Relaxed structures from a DFT study of S on C's site at the 30° Shockley partial in C (Fd-3m)

They can include metastable forms and reference structures, such as a clean host or a free molecule. Learned potentials proposed many of the starting structures, and made any amorphous part.

The defect in the perfect supercell (C575S, charge +2), relaxed in r2SCAN:
576
Lattice="13.0796 -12.3316 0 13.0796 12.3316 0 0 0 10.0687" pbc="T T T"
C 13.081 -10.788 0.001
C 14.533 -10.277 0
C 10.174 -8.73 0.001
C 14.53 -8.736 0.001
C 11.626 -8.219 0
C 15.982 -8.225 0.001
C 7.267 -6.677 0
C 11.625 -6.678 0
C 15.978 -6.684 0.002
C 8.72 -6.164 0
C 13.077 -6.165 0
C 17.428 -6.173 0.005
C 8.72 -4.623 0
C 13.075 -4.624 0
C 17.412 -4.628 0.009
C 5.815 -4.11 0
C 10.172 -4.11 0
C 14.527 -4.11 0.001
C 18.855 -4.107 0.026
C 5.814 -2.569 0
C 10.172 -2.569 0
C 14.528 -2.568 0.001
C 18.879 -2.559 0.002
C 23.264 -2.559 0.009
C 2.91 -2.055 0
C 7.267 -2.056 0
C 11.625 -2.056 0
C 15.98 -2.052 0.001
C 20.33 -2.019 0.027
C 2.908 -0.514 0
C 7.267 -0.516 0
C 11.626 -0.515 0
C 15.983 -0.511 0.001
C 20.341 -0.486 0.009
C 24.711 -0.507 0.002
C 0.004 0.003 0.001
C 4.361 -0.002 0
C 8.72 -0.003 0
C 13.079 -0.001 0
C 17.436 0.005 0.001
C 21.803 0.013 0.004
C 4.359 1.539 0
C 8.721 1.538 0
C 13.081 1.54 0
C 17.438 1.546 0
C 21.801 1.552 0.002
C 5.813 2.05 0.001
C 10.175 2.05 0
C 14.534 2.056 0
C 18.891 2.062 0.001
C 23.255 2.061 0.001
C 5.809 3.59 0.002
C 10.178 3.589 0.002
C 14.535 3.596 0
C 18.893 3.601 0
C 7.265 4.098 0.002
C 11.631 4.106 0.001
C 15.988 4.112 0
C 20.346 4.114 0
C 7.261 5.639 0.009
C 11.635 5.647 0.002
C 15.989 5.653 0
C 8.732 6.123 0.018
C 13.087 6.164 0.001
C 17.442 6.167 0
C 13.089 7.706 0.002
C 17.442 7.708 0
C 10.217 8.225 0.017
C 14.539 8.222 0
C 14.537 9.763 0
C 11.637 10.282 0.002
C 8.794 7.656 0.124
C 12.354 -10.274 1.259
C 12.352 -8.733 1.259
C 16.71 -8.738 1.259
C 9.447 -8.218 1.259
C 13.805 -8.221 1.259
C 9.446 -6.677 1.259
C 13.802 -6.68 1.259
C 18.16 -6.685 1.262
C 6.541 -6.164 1.259
C 10.899 -6.164 1.259
C 15.254 -6.167 1.26
C 6.541 -4.623 1.259
C 10.898 -4.624 1.259
C 15.25 -4.625 1.261
C 19.611 -4.632 1.27
C 7.994 -4.11 1.259
C 12.35 -4.11 1.259
C 16.699 -4.109 1.265
C 21.068 -4.107 1.3
C 3.636 -2.569 1.259
C 7.994 -2.569 1.259
C 12.351 -2.569 1.259
C 16.705 -2.567 1.26
C 21.078 -2.558 1.27
C 5.088 -2.056 1.259
C 9.446 -2.056 1.259
C 13.803 -2.055 1.259
C 18.158 -2.049 1.264
C 22.532 -2.047 1.265
C 0.73 -0.512 1.259
C 5.087 -0.515 1.259
C 9.447 -0.516 1.259
C 13.805 -0.514 1.259
C 18.162 -0.507 1.26
C 22.529 -0.505 1.262
C 2.182 0 1.259
C 6.54 -0.002 1.259
C 10.9 -0.002 1.259
C 15.258 0.002 1.259
C 19.614 0.013 1.265
C 23.983 0.005 1.26
C 2.18 1.541 1.259
C 6.54 1.538 1.259
C 10.902 1.538 1.259
C 15.259 1.543 1.259
C 23.981 1.546 1.26
C 19.618 1.551 1.261
C 7.994 2.049 1.259
C 3.633 2.053 1.259
C 12.355 2.053 1.259
C 16.712 2.058 1.259
C 21.073 2.062 1.26
C 7.994 3.589 1.262
C 12.357 3.594 1.259
C 16.714 3.599 1.259
C 21.073 3.602 1.259
C 5.084 4.105 1.26
C 9.451 4.096 1.264
C 13.809 4.109 1.259
C 18.167 4.114 1.259
C 9.459 5.631 1.274
C 13.812 5.651 1.259
C 18.168 5.654 1.259
C 6.535 6.158 1.265
C 10.911 6.159 1.263
C 15.264 6.166 1.259
C 10.924 7.704 1.274
C 15.265 7.707 1.259
C 12.369 8.222 1.264
C 16.716 8.222 1.259
C 12.361 9.765 1.262
C 13.812 10.278 1.259
C 13.081 -10.788 2.518
C 14.533 -10.276 2.518
C 10.173 -8.732 2.518
C 14.531 -8.735 2.518
C 11.626 -8.219 2.518
C 15.984 -8.223 2.518
C 7.267 -6.677 2.517
C 11.625 -6.679 2.518
C 15.982 -6.682 2.518
C 8.72 -6.164 2.517
C 13.077 -6.166 2.518
C 17.434 -6.168 2.519
C 8.72 -4.623 2.517
C 13.076 -4.624 2.518
C 17.432 -4.626 2.519
C 5.815 -4.11 2.517
C 10.172 -4.11 2.517
C 14.527 -4.11 2.518
C 18.885 -4.11 2.523
C 5.815 -2.569 2.517
C 10.172 -2.57 2.517
C 14.529 -2.568 2.518
C 18.89 -2.566 2.519
C 23.259 -2.566 2.521
C 2.91 -2.055 2.517
C 7.267 -2.056 2.517
C 11.625 -2.056 2.517
C 15.981 -2.053 2.519
C 20.343 -2.048 2.523
C 2.908 -0.514 2.517
C 7.267 -0.516 2.517
C 11.626 -0.515 2.517
C 15.984 -0.512 2.518
C 20.346 -0.506 2.519
C 24.709 -0.51 2.518
C 0.003 0.002 2.518
C 4.361 -0.001 2.517
C 8.72 -0.003 2.517
C 13.079 -0.001 2.517
C 17.436 0.004 2.519
C 21.8 0.006 2.519
C 4.36 1.54 2.518
C 8.721 1.537 2.518
C 13.081 1.54 2.517
C 17.439 1.546 2.518
C 21.8 1.547 2.518
C 10.175 2.049 2.518
C 5.813 2.052 2.518
C 14.534 2.055 2.517
C 18.891 2.061 2.519
C 23.254 2.059 2.518
C 5.812 3.592 2.518
C 10.178 3.588 2.52
C 14.536 3.596 2.517
C 18.893 3.601 2.518
C 7.266 4.104 2.519
C 11.631 4.105 2.518
C 15.988 4.112 2.517
C 20.346 4.114 2.518
C 7.266 5.645 2.521
C 11.635 5.647 2.52
C 15.989 5.653 2.517
C 8.721 6.157 2.523
C 13.087 6.164 2.518
C 17.442 6.167 2.517
C 8.727 7.703 2.537
C 13.09 7.706 2.52
C 17.442 7.708 2.517
C 10.182 8.223 2.523
C 14.54 8.222 2.518
C 14.538 9.763 2.518
C 11.633 10.28 2.519
C 12.354 -10.274 3.776
C 12.352 -8.734 3.776
C 16.711 -8.737 3.776
C 9.447 -8.218 3.776
C 13.805 -8.221 3.776
C 9.446 -6.678 3.776
C 13.803 -6.68 3.776
C 18.163 -6.683 3.776
C 6.541 -6.164 3.776
C 10.899 -6.165 3.776
C 15.256 -6.166 3.776
C 6.541 -4.623 3.776
C 10.898 -4.624 3.776
C 15.254 -4.625 3.776
C 19.617 -4.627 3.776
C 7.994 -4.11 3.776
C 12.35 -4.11 3.776
C 16.707 -4.11 3.776
C 21.072 -4.109 3.776
C 3.636 -2.569 3.776
C 7.994 -2.569 3.776
C 12.351 -2.569 3.776
C 16.709 -2.568 3.776
C 21.075 -2.565 3.776
C 5.088 -2.055 3.776
C 9.446 -2.056 3.776
C 13.803 -2.055 3.776
C 18.162 -2.052 3.776
C 22.529 -2.05 3.776
C 0.73 -0.512 3.776
C 5.088 -0.515 3.776
C 9.447 -0.516 3.776
C 13.805 -0.514 3.776
C 18.164 -0.51 3.776
C 22.528 -0.508 3.776
C 2.182 0 3.776
C 6.54 -0.002 3.776
C 10.9 -0.003 3.776
C 15.258 0.002 3.776
C 19.617 0.006 3.776
C 23.982 0.004 3.776
C 2.18 1.541 3.776
C 6.54 1.538 3.776
C 10.902 1.537 3.776
C 15.259 1.543 3.776
C 19.619 1.548 3.776
C 23.981 1.545 3.776
C 3.633 2.054 3.776
C 7.994 2.051 3.776
C 12.355 2.052 3.776
C 16.712 2.058 3.776
C 21.073 2.06 3.776
C 7.994 3.591 3.776
C 12.357 3.593 3.776
C 16.714 3.599 3.776
C 21.073 3.601 3.776
C 5.085 4.107 3.776
C 9.449 4.103 3.776
C 13.81 4.109 3.776
C 18.166 4.114 3.776
C 9.452 5.644 3.776
C 13.812 5.65 3.776
C 18.168 5.654 3.776
C 6.537 6.162 3.776
C 10.906 6.162 3.776
C 15.264 6.166 3.776
C 10.91 7.706 3.776
C 15.266 7.707 3.776
C 12.362 8.222 3.776
C 16.717 8.222 3.776
C 12.359 9.764 3.776
C 13.811 10.278 3.776
C 13.081 -10.788 5.034
C 14.533 -10.276 5.034
C 10.173 -8.732 5.034
C 14.531 -8.735 5.034
C 11.626 -8.219 5.034
C 15.984 -8.223 5.034
C 7.267 -6.677 5.034
C 11.625 -6.679 5.034
C 15.982 -6.682 5.034
C 8.72 -6.164 5.034
C 13.077 -6.166 5.034
C 17.434 -6.168 5.032
C 8.72 -4.623 5.034
C 13.076 -4.624 5.034
C 17.432 -4.626 5.032
C 5.815 -4.11 5.035
C 10.172 -4.11 5.034
C 14.527 -4.11 5.033
C 18.885 -4.11 5.029
C 5.815 -2.569 5.034
C 10.172 -2.57 5.034
C 14.529 -2.568 5.034
C 18.89 -2.566 5.032
C 23.259 -2.566 5.031
C 2.91 -2.055 5.034
C 7.267 -2.056 5.034
C 11.625 -2.056 5.034
C 15.981 -2.053 5.033
C 20.343 -2.048 5.029
C 2.908 -0.514 5.034
C 7.267 -0.516 5.034
C 11.626 -0.515 5.034
C 15.984 -0.512 5.034
C 20.346 -0.506 5.032
C 24.709 -0.51 5.033
C 0.003 0.002 5.034
C 4.361 -0.001 5.034
C 8.72 -0.003 5.034
C 13.079 -0.001 5.034
C 17.436 0.004 5.033
C 21.8 0.006 5.032
C 4.36 1.54 5.034
C 8.721 1.537 5.034
C 13.081 1.54 5.034
C 17.439 1.546 5.034
C 21.8 1.547 5.034
C 10.175 2.049 5.033
C 5.813 2.052 5.034
C 14.534 2.055 5.034
C 18.891 2.061 5.033
C 23.254 2.059 5.034
C 5.812 3.592 5.033
C 10.178 3.588 5.032
C 14.536 3.596 5.034
C 18.893 3.601 5.034
C 7.266 4.104 5.033
C 11.631 4.105 5.033
C 15.988 4.112 5.034
C 20.346 4.114 5.034
C 7.266 5.645 5.03
C 11.635 5.647 5.031
C 15.989 5.653 5.034
C 8.721 6.157 5.028
C 13.087 6.164 5.033
C 17.442 6.167 5.035
C 8.727 7.703 5.015
C 13.09 7.706 5.032
C 17.442 7.708 5.035
C 10.182 8.223 5.028
C 14.54 8.222 5.033
C 14.538 9.763 5.034
C 11.633 10.28 5.033
C 12.354 -10.274 6.293
C 12.352 -8.733 6.293
C 16.71 -8.738 6.292
C 9.447 -8.218 6.293
C 13.805 -8.221 6.293
C 9.446 -6.677 6.293
C 13.803 -6.68 6.292
C 18.159 -6.685 6.29
C 6.541 -6.164 6.293
C 10.899 -6.164 6.293
C 15.254 -6.167 6.291
C 6.541 -4.623 6.293
C 10.898 -4.624 6.293
C 15.25 -4.625 6.29
C 19.611 -4.632 6.282
C 7.994 -4.11 6.293
C 12.35 -4.11 6.293
C 16.699 -4.109 6.286
C 21.068 -4.107 6.251
C 3.636 -2.569 6.293
C 7.994 -2.569 6.293
C 12.351 -2.569 6.293
C 16.705 -2.567 6.291
C 21.078 -2.558 6.282
C 5.088 -2.056 6.293
C 9.446 -2.056 6.293
C 13.803 -2.055 6.293
C 18.158 -2.049 6.287
C 22.532 -2.047 6.287
C 0.73 -0.512 6.292
C 5.087 -0.515 6.293
C 9.447 -0.516 6.293
C 13.805 -0.514 6.293
C 18.162 -0.507 6.291
C 22.529 -0.505 6.29
C 2.182 0 6.293
C 6.54 -0.002 6.293
C 10.9 -0.002 6.293
C 15.258 0.002 6.293
C 19.615 0.013 6.286
C 23.983 0.005 6.292
C 2.18 1.541 6.293
C 6.54 1.538 6.292
C 10.902 1.538 6.293
C 15.259 1.543 6.293
C 23.981 1.546 6.292
C 19.618 1.551 6.29
C 7.994 2.049 6.292
C 3.633 2.053 6.293
C 12.355 2.053 6.293
C 16.712 2.058 6.293
C 21.073 2.062 6.291
C 7.994 3.589 6.29
C 12.357 3.594 6.292
C 16.714 3.599 6.293
C 21.073 3.602 6.292
C 5.084 4.105 6.291
C 9.451 4.096 6.288
C 13.809 4.109 6.293
C 18.167 4.114 6.293
C 9.459 5.631 6.277
C 13.812 5.651 6.292
C 18.168 5.654 6.293
C 6.535 6.158 6.286
C 10.911 6.159 6.288
C 15.264 6.166 6.293
C 10.924 7.704 6.277
C 15.265 7.707 6.293
C 12.369 8.222 6.288
C 16.716 8.222 6.293
C 12.361 9.765 6.29
C 13.812 10.278 6.292
C 8.794 7.655 7.428
C 17.428 -6.173 7.547
C 17.412 -4.628 7.543
C 18.854 -4.107 7.525
C 18.879 -2.558 7.549
C 23.264 -2.559 7.542
C 20.33 -2.019 7.525
C 20.341 -0.486 7.543
C 21.803 0.013 7.547
C 10.178 3.589 7.55
C 7.265 4.098 7.549
C 7.261 5.639 7.542
C 11.635 5.647 7.549
C 8.732 6.123 7.534
C 13.089 7.706 7.55
C 10.217 8.225 7.534
C 11.637 10.282 7.55
C 13.081 -10.788 7.551
C 14.533 -10.277 7.551
C 10.174 -8.73 7.551
C 14.53 -8.736 7.551
C 11.626 -8.219 7.551
C 15.982 -8.225 7.551
C 7.267 -6.677 7.551
C 11.625 -6.678 7.551
C 15.978 -6.684 7.55
C 8.72 -6.164 7.551
C 13.077 -6.165 7.551
C 8.72 -4.623 7.552
C 13.075 -4.624 7.551
C 5.815 -4.11 7.552
C 10.172 -4.11 7.552
C 14.527 -4.11 7.551
C 5.814 -2.569 7.552
C 10.172 -2.569 7.552
C 14.528 -2.568 7.551
C 2.91 -2.055 7.551
C 7.267 -2.056 7.552
C 11.625 -2.056 7.551
C 15.98 -2.052 7.551
C 2.908 -0.514 7.551
C 7.267 -0.516 7.551
C 11.626 -0.515 7.551
C 15.983 -0.511 7.551
C 24.711 -0.507 7.55
C 0.004 0.003 7.551
C 4.361 -0.002 7.551
C 8.72 -0.003 7.551
C 13.079 -0.001 7.551
C 17.436 0.005 7.551
C 4.359 1.539 7.551
C 8.721 1.538 7.551
C 13.081 1.54 7.551
C 17.438 1.546 7.551
C 21.801 1.552 7.55
C 10.175 2.05 7.551
C 5.813 2.05 7.551
C 14.534 2.056 7.551
C 18.891 2.062 7.551
C 23.255 2.061 7.551
C 5.809 3.59 7.55
C 14.535 3.596 7.551
C 18.893 3.601 7.551
C 11.631 4.105 7.551
C 15.988 4.112 7.551
C 20.346 4.114 7.551
C 15.989 5.653 7.551
C 13.087 6.164 7.551
C 17.442 6.167 7.552
C 17.442 7.708 7.552
C 14.539 8.222 7.551
C 14.537 9.763 7.551
C 12.356 -10.272 8.81
C 12.353 -8.732 8.81
C 16.707 -8.741 8.81
C 9.447 -8.218 8.81
C 13.805 -8.221 8.81
C 9.446 -6.677 8.81
C 13.802 -6.68 8.81
C 18.144 -6.699 8.81
C 6.541 -6.164 8.81
C 10.899 -6.165 8.81
C 15.254 -6.167 8.81
C 19.474 -4.676 8.81
C 6.541 -4.623 8.81
C 10.898 -4.624 8.81
C 15.25 -4.625 8.81
C 7.994 -4.11 8.81
C 12.35 -4.11 8.81
C 16.698 -4.109 8.81
S 21.073 -4.11 8.81
C 3.636 -2.569 8.81
C 7.994 -2.569 8.81
C 12.351 -2.569 8.81
C 16.704 -2.566 8.81
C 21.074 -2.413 8.81
C 5.088 -2.056 8.81
C 9.446 -2.056 8.81
C 13.803 -2.055 8.81
C 18.156 -2.047 8.81
C 22.559 -2.02 8.81
C 0.729 -0.512 8.81
C 5.087 -0.515 8.81
C 9.447 -0.516 8.81
C 13.805 -0.513 8.81
C 18.161 -0.505 8.81
C 22.538 -0.486 8.81
C 2.182 0 8.81
C 6.54 -0.002 8.81
C 10.9 -0.002 8.81
C 15.258 0.002 8.81
C 19.613 0.013 8.81
C 23.989 0.012 8.81
C 2.179 1.54 8.81
C 6.54 1.538 8.81
C 10.902 1.538 8.81
C 15.259 1.543 8.81
C 19.618 1.552 8.81
C 23.983 1.55 8.81
C 7.994 2.05 8.81
C 3.632 2.051 8.81
C 12.355 2.053 8.81
C 16.712 2.058 8.81
C 21.073 2.062 8.81
C 7.994 3.59 8.81
C 12.357 3.594 8.81
C 16.714 3.599 8.81
C 21.073 3.602 8.81
C 5.079 4.097 8.81
C 9.45 4.098 8.81
C 13.809 4.109 8.81
C 18.166 4.114 8.81
C 9.46 5.638 8.81
C 13.811 5.651 8.81
C 18.168 5.654 8.81
C 6.518 6.124 8.81
C 10.911 6.159 8.81
C 15.264 6.166 8.81
C 10.917 7.7 8.81
C 15.264 7.707 8.81
C 12.366 8.222 8.81
C 16.716 8.222 8.81
C 12.36 9.765 8.81
C 13.812 10.278 8.81
